Calculated properties

We ran r²SCAN on an O atom (bonded to 3 Ga; 3.77 Å from the defect) at interstitial H (charge +1; as a hydroxyl; nearest metals Ga at 2.4 Å, Ga at 2.5 Å, Zn at 2.8 Å, Zn at 2.9 Å and Zn at 3.3 Å) in amorphous Ga-Zn mixed oxide with a molar Ga-to-Zn ratio of 2:1 (remark: such values missed their lab check; a learned potential made the glass; includes a lasting rearrangement of the glass) and found that its electric quadrupole coupling constant C_Q of the O-17 nucleus is 6.15 MHz and its quadrupolar asymmetry parameter ηQ is 0.28. When an M-phase (P21/c) HfO2 (011) film with 6 layers of metal ions and vacuum on both sides (uncovered surfaces) is calculated with r2SCAN on r2SCAN+rVV10 geometries (remark: not checked against measurements), the surface energy per unit area (mean of both faces) is 1.75 J m⁻², the ΔE vs. bulk monoclinic (P21/c) is 677.3 meV per cation and the abs(E_vac(top face) − E_vac(bottom face)) is 0.00 eV. We ran binary-encounter-Bethe (BEB) theory on Hartree-Fock orbitals with an ωB97M-V threshold on gaseous SiF(OMe)3 (name: fluorotrimethoxysilane) (remark: not checked against measurements) and found that its kiz (Maxwellian, Te = 2 eV) is 1.5e-16 m³/s, its kiz (Maxwellian, Te = 3 eV) is 1.5e-15 m³/s, its kiz (Maxwellian, Te = 5 eV) is 1.3e-14 m³/s and its kiz (Maxwellian, Te = 10 eV) is 8.2e-14 m³/s. We ran optB88-vdW//rev-vdW-DF2 on BO adsorbed on Ru(0001) (remark: the same calculation in rev-vdW-DF2 missed its lab check) and found that its energy of formation from BH3(g), H2O(g) and H2(g) is -2.15 eV. We ran rev-vdW-DF2 on the reaction (Cp)* → cyclo[CCHCHCHCH]* + H* on Rh(111) precovered with 9.9 O per nm² (1.01 nm² of surface per periodic cell) (remark: this method missed its lab check on clean surfaces' barriers; the layer rearranges into a higher form than its reference, and a lower one may exist; the search may have missed a lower arrangement of the layer) and found that its reaction barrier measured from the adsorbed reactant is 1.57 eV, its reverse barrier referenced to the products adsorbed separately is 0.37 eV and its change in apparent activation energy relative to the clean surface, both measured from the gas phase is 1.78 eV. We ran LAK on r2SCAN geometries on an In atom (bonded to 6 O; 3.93 Å from the defect) at an O vacancy (charge +2; the missing O was bonded to 2 In and 1 Ga; nearest metals In at 2.3 Å, In at 2.5 Å, Ga at 3.0 Å, In at 3.2 Å and Ga at 3.4 Å) in amorphous InGaZnO4 (remark: such values missed their lab check, which had only other elements; a learned potential made the glass) and found that its indium-115 quadrupolar coupling C_Q is 184 MHz. When an O vacancy holding one H in amorphous In-Ga-Zn oxide (In:Ga:Zn = 3:2:1) (charge -1, with H bonded to In at 1.69 Å, and 2.07 Å from the nearest O) is calculated with r²SCAN (remark: a learned potential made the glass; this method's wavenumbers just missed their lab check), the ω_max of H (harmonic) is 1963 cm⁻¹ and the q_Bader(H) is -0.33 e. When Y2RhSi3 [No. 194] (at the r2SCAN equilibrium geometry) is calculated with LAK + Boltzmann transport with a constant mean free path (remark: the same calculation in r2SCAN missed its lab check), the apparent carrier conc. n_Hall at 295 K (from magnitude of avg. RH) is 0.740 ×10²² cm⁻³ and the Hall mobility per nm of mean free path at 295 K is 2.75 cm²/(V s). We ran r2SCAN+rVV10 on a C atom (in C9H17N2O3Zr; bonded to H, 2 C and Zr; C-C 1.39 to 1.41 Å, C-Zr 2.55 Å) of the adsorbed product of the step O-Zr(C5H5)(NMe2)2* + O3 → O-Zr(NMe2)2(C5H5O3)* (earlier: ZrCp(NMe2)3 binds at O-H and loses NMe2 as HNMe2) on hydroxylated monoclinic ZrO2(-111), with 4.5 bridging OH per nm² (coverage 0.75 per nm²) (remark: the product may have lower forms) and found that its bond length d(C-H) is 1.09 Å and its height h above the top non-H atom of the adsorbate-free slab is 3.6 Å. We ran r²SCAN on a substitutional O impurity at the As site in zinc-blende GaAs [No. 216] (defect charge -1, O relaxes away from the ideal site) and found that its O–Ga distance for the 2 nearest Ga atoms among the neighbors of O and of its initial site is 1.94 Å, its oxygen–gallium separation (3rd closest Ga atom neighbouring O or its initial position) is 2.03 Å and its d(O–Ga) for the 4th closest Ga atom among the neighbours of O and of its initial site is 3.14 Å. When polar orthorhombic (Pca21) Hf0.5Zr0.5O2 with Gd on 12.5% of the cation sites, Ge on 6.25% of the cation sites and compensating vacancies on 3.12% of the O sites (stress-free, one quasi-random Hf13Zr13Gd4Ge2O62 cell) is calculated with LDA (remark: not checked against measurements; 4f levels left out), the computed Eg (counting any defect levels) is 3.45 eV. We ran one-shot HSE06 on r2SCAN+rVV10 orbitals and geometries on a free-standing (-101) film of 8 cation layers cut from monoclinic (P21/c) Hf0.5Zr0.5O2 (Hf and Zr in alternate planes, with 1 HCl taken up on each face per 35 Å² cell) (remark: not checked against measurements; sensitive to the arrangement of H; the k-mesh can miss a band edge) and found that its ionization energy averaged over both surfaces is 8.71 eV, its electron affinity χ (two-surface average) is 3.26 eV and its computed Eg (counting any surface states) is 5.44 eV. When the reaction Mo(CH3)F4* → MoF4* + CH3* on Mo(110) is calculated with harmonic transition-state theory on r2SCAN+rVV10//rev-vdW-DF2 (remark: the same calculation in rev-vdW-DF2 missed its lab check on barriers), the decadic logarithm of the forward rate coefficient in s⁻¹ at 200 °C is 6.8, the decadic logarithm of the forward rate coefficient in s⁻¹ at 300 °C is 8.0, the decadic logarithm of the forward rate coefficient in s⁻¹ at 400 °C is 8.8 and the base-10 logarithm of the per-site reverse rate constant in s⁻¹ at 300 °C and unit coverages is -0.6. When LaCo2B2 [No. 139] (at the r2SCAN equilibrium geometry) is calculated with r2SCAN with spin–orbit coupling, the ballistic conductance per unit area across the (001) plane is 0.569 ×10¹⁵ S/m², the ballistic conductance per unit area across the (100) plane is 0.463 ×10¹⁵ S/m², the ballistic conductance per unit area across the (110) plane is 0.482 ×10¹⁵ S/m², the ballistic conductance per unit area across the (101) plane is 0.476 ×10¹⁵ S/m² and the ballistic conductance per unit area across the (111) plane is 0.491 ×10¹⁵ S/m². We ran rev-vdW-DF2//r2SCAN+rVV10 on the reaction OH* + Hacac → acac* + H2O (Hacac = acetylacetone (enol)) on β-Si3N4(0001) with 6.0 OH/nm² and 6.0 NH/nm² (cell footprint 1.50 nm²) (remark: r2SCAN+rVV10 missed its lab check on barriers; the slab has a lower form) and found that its ETS − EIS, with the adsorbed state as initial state (IS) is 2.07 eV and its ETS relative to the separated reactants is 1.37 eV. When dissociation of adsorbed cyclo[CH2CH2CH2CHCH] into cyclo[CH2CH2CHCHCH]* and H* on Ni(111) is calculated with harmonic transition-state theory on RPBE//rev-vdW-DF2 (remark: the reactant is unbound in this method, so this means little), the decadic logarithm of the forward rate coefficient in s⁻¹ at 200 °C is 8.6, the decadic logarithm of the forward rate coefficient in s⁻¹ at 300 °C is 9.4 and the decadic logarithm of the forward rate coefficient in s⁻¹ at 400 °C is 9.9. We ran r²SCAN on an O atom (bonded to 1 In and 2 Ga; 3.33 Å from the defect) at an O vacancy (charge 0; the missing O was bonded to 1 In and 2 Ga; nearest metals Ga at 1.7 Å, Ga at 1.7 Å, In at 2.5 Å, In at 2.9 Å and Ga at 3.2 Å) in amorphous In-Ga mixed oxide with a molar In-to-Ga ratio of 1:1 (remark: such values missed their lab check; a learned potential made the glass) and found that its electric quadrupole coupling constant C_Q of the O-17 nucleus is 3.75 MHz and its quadrupolar asymmetry parameter ηQ is 0.44. When a substitutional As impurity at the Sr site in cubic SrTiO3 (atoms exchanged with reservoirs of the pure elements) is calculated with HSE (remark: not checked against measurements), the E_form (EF at midgap) is 4.52 eV, the equilibrium charge state for a mid-gap Fermi level is 1 e and the defect formation energy at the valence band maximum (q = +1) is 2.85 eV. We ran ωB97M-V//ωB97X-D3(BJ) on the gas-phase dissociation AlMe2(StBu) → AlMe2 + StBu (remark: not checked against measurements) and found that its bond strength (BDE, 0 K) is 4.06 eV. We ran r2SCAN ΔSCF on HSE06 geometries on an added F atom (bonded to 2 In at 2.09 to 2.15 Å with an angle of 109°; 1.5 Å into the amorphous In2O3 from the interface) at an O vacancy with added 2 F (charge 0; 0.8 Å into the amorphous In2O3 from the interface) in a stack of amorphous In2O3 with an amorphous HfO2 overlayer (remark: atoms' shifts narrowly missed their lab check; one small model of the interface) and found that its F 1s core level to amorphous In2O3 VBM energy separation (calibrated to one measured peak) is 682.70 eV. When the reaction O-H* + MoOCl4 → O-MoOCl3* + HCl on SiOCH, modeled as methylated amorphous SiO2 with 2.8 Si-CH3 and 1.4 OH per nm² (cell footprint 1.45 nm²) is calculated with optB88-vdW//r2SCAN+rVV10 (remark: r2SCAN+rVV10 missed its lab check on barriers; one patch of a glass that a learned potential made; the slab may have a lower form), the ETS − EIS, with the adsorbed state as initial state (IS) is 0.68 eV and the ETS relative to the separated reactants is -0.18 eV. When gaseous TaI2 (name: tantalum diiodide) is calculated with ωB97X-D3(BJ) (remark: a ground state's spin is unsure), the harmonic frequency ω_1 (of 4 modes, lowest first) is 12 cm⁻¹, the harmonic frequency ω_2 (of 4 modes, lowest first) is 14 cm⁻¹, the harmonic frequency ω_3 (of 4 modes, lowest first) is 176 cm⁻¹ and the harmonic frequency ω_4 (of 4 modes, lowest first) is 249 cm⁻¹. We ran r²SCAN on a free-standing 1.17 nm thick (001) film of MoSi2 [I4/mmm] (9 atomic layers, both faces Si-terminated and cut 1.29 Å above the next Mo layer, 300 K, current along [010]) (remark: not checked against measurements) and found that its ballistic conductance per unit width is 3.39 G₀/nm, its ballistic conductance per unit area is 0.224 ×10¹⁵ S/m², its conductance per unit cross section relative to bulk in the ballistic limit is 2.07 and its ratio of electrical conductivity to that of the bulk for a common constant relaxation time is 1.86. When a substitutional Si impurity at the Al site neighboring an interstitial H atom in zinc-blende AlAs [No. 216] (most stable geometry for each charge state) is calculated with HSE (remark: not checked against measurements), the change in defect formation energy at -1.5% volumetric strain under hydrostatic deformation, charge state 0 is -19 meV, the change in defect formation energy at +1.5% volumetric strain under hydrostatic deformation, charge state 0 is 16 meV, the formation energy relative to the unstrained crystal at -2% biaxial strain in the (001) plane, most stable orientation, defect charge 0 is -24 meV, the formation energy relative to the unstrained crystal at +2% biaxial strain in the (001) plane, most stable orientation, defect charge 0 is 24 meV, the E_form(ε = -1%) − E_form(ε = 0), uniaxial σ ∥ [110], q = 0, lowest-energy orientation is -7 meV and the E_form(ε = +1%) − E_form(ε = 0), uniaxial σ ∥ [110], q = 0, lowest-energy orientation is 4 meV.